DFT results

formula  system  theory  C_Q(¹⁴N) [MHz]  spin density integrated over the atom's Voronoi cell [electrons]
hexagonal BN  Mg(B), at the measured lattice, charge 0, spin 1/2, about C1 symmetry, nucleus: N with 2 B at 1.39 to 1.41 Å and 1 Mg at 1.93 Å, 2.72 Å from the atom with the most spin  r²SCAN on HSE06 geometries  -1.82  0.200